DFT results

[PET-OMat-S (machine-learned potential)] Mg3CdO4 [Pm-3m], +1% biaxial strain in the (001) plane: elastic strain energy = 1.580 meV per atom, ⟨σ_∥⟩ (tension positive) = 2.253 GPa
[PET-OMat-S (machine-learned potential)] Sn3Si5 [C2/c, No. 15], -3.6% uniaxial deformation along [100]: elastic strain energy = 11.61 meV per atom, σ_uniaxial (tensile > 0) = -4.093 GPa
[PBEsol] LiMg14BiO16 [P4/mmm, No. 123], (001)-plane biaxial strain: +2%, cell clamped out of plane: elastic strain energy = 7.789 meV per atom, ⟨σ_∥⟩ (tension positive) = 6.320 GPa
[PET-MAD-S 1.6+D3(BJ) (machine-learned potential)] InAl2N3 [P6_3mc, No. 186], shear strain of +1.12% between the [1-100] and [0001] directions: elastic strain energy = 0.372 meV per atom, shearing stress (τ) = 0.870 GPa
[rev-vdW-DF2] BAs [P63/mmc], +1.5% biaxial strain in the (0001) plane: elastic strain energy = 10.60 meV per atom, ⟨σ_∥⟩ (tension positive) = 6.026 GPa
[PET-OMat-S (machine-learned potential)] Y3TaO7 [Cmcm, No. 63], -2% (001) biaxial strain: elastic strain energy = 9.620 meV per atom, ⟨σ_∥⟩ (tension positive) = -5.867 GPa
[r2SCAN] Mg2SnSiO6 [R3, No. 146], +3.6% uniaxial deformation along [0001]: elastic strain energy = 10.17 meV per atom, σ_uniaxial (tensile > 0) = 8.966 GPa
[PBEsol] La2CdSnO6 [P2_1/c, No. 14], shear strain of +2.4% between the [100] and [010] directions: elastic strain energy = 1.320 meV per atom, shearing stress (τ) = 1.262 GPa
[PBEsol] SnSi5Ge6 [P-4m2, No. 115], shear strain of +3.38% between the [110] and [001] directions: elastic strain energy = 4.807 meV per atom, shearing stress (τ) = 2.017 GPa
[r2SCAN] Ti3Nb2N5 [Immm, No. 71], (001)-plane biaxial strain: +2%, cell clamped out of plane (remark: doubtful): elastic strain energy = 16.32 meV per atom
[MACE-MPA-0 (machine-learned potential)] Nb2TiVO8 [Pmmm], -1.5% biaxial strain in the (001) plane: elastic strain energy = 7.022 meV per atom, ⟨σ_∥⟩ (tension positive) = -6.716 GPa
[SevenNet-0 (machine-learned potential)] Hg2BrI [I4mm, No. 107], +3% (110) biaxial strain: elastic strain energy = 5.413 meV per atom, ⟨σ_∥⟩ (tension positive) = 0.677 GPa